Computed values

| compound | symmetry | system | theory | remark | CBM depth below vacuum [eV] |
|---|---|---|---|---|---|
| monoclinic BaSbSe₂F | #14 | isolated sheet, 1 layer | r²SCAN+D3(BJ) | - | 4.12 |
| tetragonal BaMg₂Bi₂ | #139 | (101) surface plane, 4.4 Å film | HISS | - | 2.99 |
| trigonal MgCd₂Zn₃S₆ | #157 | (10-10) surface plane, 5.9 Å film | PBEsol | - | 3.69 |
| orthorhombic HgP₂ | #33 | (100) surface plane, 19.6 Å film | PBEsol | - | 3.63 |
| rhombohedral CdGaAsS | #160 | (11-20) surface plane, 8.1 Å film | LDA | - | 4.24 |
| antifluorite Mg2Ge | Fm-3m | (111) surface, 14.7 Å film | LDA | - | 2.71 |
| Pb2SnS2Se | P-3m1 | (11-20) surface, 8.4 Å film | LDA | - | 3.79 |
| tetragonal FrK₂CrO₄ | #121 | (100) surface plane, 9.6 Å film | r²SCAN | - | 2.68 |
| MoTe₂ | - | isolated sheet | PBEsol | - | 3.72 |
| orthorhombic GdMnO₃ | - | (100) surface plane, 11.1 Å film | r²SCAN | not the ground state | 4.17 |
| RhBr₃ | - | isolated sheet | r²SCAN | - | 4.64 |
| hexagonal Rb₂NaAs | #194 | (11-20) surface plane, 10.8 Å film | PBEsol | - | 2.47 |
| monoclinic RhTeCl | #12 | isolated sheet, 2 layers | optB88-vdW | - | 4.50 |
| full-Heusler Sr₂AuBi | - | (110) surface plane, 5.6 Å film | r²SCAN | - | 2.73 |
| NaLiTe | Pnma | (010) surface, 11.4 Å film | rSCAN | - | 2.37 |
| rhombohedral KLaSSe | #160 | (11-20) surface plane, 10.8 Å film | HSE06 | - | 2.00 |
| hexagonal SrCuAs | #194 | (11-20) surface plane, 4.2 Å film | r²SCAN | - | 2.46 |
| tetragonal BeSiSb₂ | #122 | (110) surface plane, 12.3 Å film | HSE06 | - | 4.51 |
| monoclinic Rb₂Te₅ | #12 | (001) surface plane, 5.1 Å film | HSE12 | - | 2.44 |
| beta-RbCrCl3 | C2/m | (100) surface, 12.0 Å film | PBEsol | not the ground state | 3.02 |
| trigonal PbI₂ | #156 | isolated sheet, 2 layers | LDA | - | 4.20 |
| monoclinic ordered K₀.₅Na₀.₅RuO₃ | #15 | (001) surface plane, 13.7 Å film | LDA | not the ground state | 4.29 |
| monoclinic SnGe₂ | #12 | (100) surface plane, 9.0 Å film, hydrogen-capped | r²SCAN+rVV10 | - | 4.06 |
| rhombohedral ordered Cd₀.₂Hg₀.₂Zn₀.₆Te | #160 | (11-20) surface plane, 4.4 Å film | BEEF-vdW | - | 3.66 |
| cubic CaF₂ | #225 | (311) surface plane, 9.8 Å film | r²SCAN | - | 1.09 |
| TiS2I2 | - | sheet | r²SCAN+D3(BJ) | - | 5.08 |
| Rb₂NaRhBr₆ | - | (10-10)-oriented slab, about 13 Å thick (on the ordered crystal's own axes), with Cs for the outermost Rb | r²SCAN | - | 3.48 |
| HfPt2S6 | R-3 | sheet, 3 layers | r²SCAN+D3(BJ)-ATM | - | 4.78 |
| Tl5BiSe4 | C2/m | (110) surface, 8.3 Å film | HSE06 | - | 2.84 |
| Ge4SeTe3 | P2/c | (110) surface, 10.4 Å film | BEEF-vdW | doubtful: the cells may differ in a second way, such as a distortion that only some of them made, so their differences needn't come from the stated change | 3.82 |
| ZrW₂O₈ | - | isolated sheet | HSE12s | - | 4.94 |
| monoclinic Sn₃Pt₂S₁₀ | #12 | isolated sheet, 2 layers | HSE06+D3(BJ) | - | 4.54 |